Computed values

| Crystal | Space group | System | Theory | EA [eV] |
|---|---|---|---|---|
| Sr₃Cr₂MoO₉(01-11) slab | P-3m1 | Sr₃O₃ termination above Cr₂MoO₆, from the bulk band edges | r2SCAN+U | 1.8 |
| scheelite gadolinium vanadate(101) slab | - | Gd termination above O, from the bulk band edges | r2SCAN meta-GGA | 2.8 |
| Be₂SnSiP₄(110) slab | I-4 | P termination above BeSi, from the bulk band edges | r2SCAN meta-GGA | 4.5 |
| BiGeTe₃(10-12) slab | P-31m | Te termination above BiGe, Te, Te and Te, from the bulk band edges | r2SCAN+rVV10 | 4.5 |
| CsSbS2 | P21/c | (010) surface, ending in S over Sb, from the bulk band edges | HSE06 hybrid DFT | 3.5 |
| Al₄GeO₈(001) slab | C2/m | O termination above Al, from the bulk band edges | HSE06 hybrid DFT | 3.3 |
| In2AlP3 | I-4m2 | (001) surface, ending in half a plane of In over P and Al, from the bulk band edges | HSE06 hybrid DFT | 3.0 |
| ZnIn2Se4 | I-4 | (001) surface, ending in half a plane of In over 2 Se, from the bulk band edges | HSE06 hybrid DFT | 4.1 |